Computed values

Task: estimate the harmonic transition-state theory on r²SCAN+rVV10//rev-vdW-DF2 result for the reaction CFCCHC(CF2)O* → CF2CCHCCF* + O* on Al-terminated θ-CuAl2(001) (remark: the same calculation in rev-vdW-DF2 missed its lab check on barriers).
Answer: log10 of the forward rate coefficient in s⁻¹ at 200 °C 2.9, log10 of the forward rate coefficient in s⁻¹ at 300 °C 4.8, log10 of the forward rate coefficient in s⁻¹ at 400 °C 6.2 and log10 of the backward rate constant in site⁻¹ s⁻¹ at 300 °C and unit coverages -6.6

Task: estimate the LDA on r²SCAN+rVV10 geometries result for a T-phase (P42/nmc) Hf₀.₅Zr₀.₅O₂ (110) film with 6 layers of metal ions and vacuum on both sides (indexed on a 3.6 × 3.6 × 5.2 Å cell, Hf and Zr in alternate planes, bare) (remark: not checked against measurements; it may have no barrier to the lower form; only metastable).
Answer: surface energy σ (mean of both faces) 2.19 J/m2, relative energy ΔE referenced to monoclinic P21/c bulk 681.8 meV per cation and unsigned vacuum potential jump ΔV_vac between opposite faces 0.01 eV

Q: What does transition-state theory on rev-vdW-DF2//r²SCAN+rVV10 give for the reaction SiMe3(NMe2) → SiMe3* + NMe2* (SiMe3(NMe2) = (dimethylamino)trimethylsilane) on 0.50 ML O/W(110) in the (2×1) phase (3-fold hollow sites) (1.13 nm² cell, gas at 10 Pa) (remark: this method missed its lab check on sticking probabilities; with estimated vibrations)?
A: The base-10 logarithm of the per-site net rate in s⁻¹ at 150 °C, assuming no competing reactions is -4.2, the base-10 logarithm of the per-site net rate in s⁻¹ at 250 °C, assuming no competing reactions is -4.1, the base-10 logarithm of the per-site net rate in s⁻¹ at 350 °C, assuming no competing reactions is -4.0 and the base-10 logarithm of the per-site net rate in s⁻¹ at 450 °C, assuming no competing reactions is -4.6.

Q: What does r²SCAN give for a Zn atom (bonded to 5 O; 3.82 Å from the defect) at an O vacancy (charge +2; the missing O was bonded to 3 In and 1 Ga; nearest metals In at 2.2 Å, Ga at 2.4 Å, In at 2.4 Å, In at 2.6 Å and Ga at 3.4 Å) in a-InGaZnO₄ (remark: not checked against measurements; a learned potential made the glass; without the cell's charged background, about 0.2 eV higher per unit of positive charge; with the core hole its sign may differ)?
A: The Zn 1s XPS binding energy shift (initial-state approximation) referenced to the mean of all Zn sites in the defect-free film is 0.21 eV and the initial-state Zn 1s core-level binding energy shift relative to the same atom in the defect-free structure is -0.04 eV.

Q: What does r²SCAN+rVV10 give for an N atom (in C8H25HfN4; bonded to H, 2 C and Hf) of reacted Hf(NMe2)4 (turned into C8H25HfN4 (with H from the slab, on O and Ti)) on hydroxylated anatase TiO2(001), with 4.7 terminal OH per nm² (coverage 0.78 per nm²) (remark: the real surface's full reconstruction is left out; other products may be lower)?
A: The d(N–H) is 1.02 Å, the smallest bonded N–C distance is 1.47 Å, the maximum bond distance r_max(N–C) is 1.48 Å, the d(N–Hf) is 2.50 Å and the Δz above the uppermost heavy atom of the adsorbate-free surface is 1.9 Å.

Q: What does scalar-relativistic r²SCAN give for an isolated He⁰–Au⁰ atom pair (lowest electronic state found)?
A: The HOMO level at 0.35 Å separation is -3.18 eV, the HOMO level at 0.4 Å separation is -3.24 eV, the HOMO level at 0.45 Å separation is -3.30 eV, the HOMO level at 0.5 Å separation is -3.34 eV, the HOMO level at 0.6 Å separation is -3.42 eV and the HOMO level at 0.7 Å separation is -3.53 eV.

Task: estimate the HSE06-D3(BJ)//r²SCAN+rVV10 result for the reaction NH3(g) → NH2* + H* (dissociative adsorption) at the two atoms of one dimer (bare Si and bare Si) on H/Si(001)-(2×1), H-covered everywhere but the reaction site (2.36 nm² cell) (remark: r2SCAN+rVV10 missed its lab check on barriers).
Answer: Ea (relative to the adsorbed state) 0.90 eV, ETS − E(separated reactants) -0.53 eV and Ea,rev 1.83 eV

Task: estimate the transition-state theory on r²SCAN+rVV10 result for the etch step *Al + *OH + HF(g) + NH3(g) → *Al-F + H2O(g) + NH3(g) (HF turning OH into H2O, with NH3 as the proton's relay) on amorphous Al₂O₃ surface with an OH density of 7.2 nm⁻² (1.11 nm² cell) (remark: not checked against measurements; a barrierless path may exist; one patch of a glass that a learned potential made; the products lie above the transition state; the surface is metastable, as it has a lower form).
Answer: log10(k/s⁻¹) from the adsorbed state at 25 °C 7.1, log10(k/s⁻¹) from the adsorbed state at 250 °C 9.5 and log10(k/s⁻¹) from the adsorbed state at 600 °C 10.7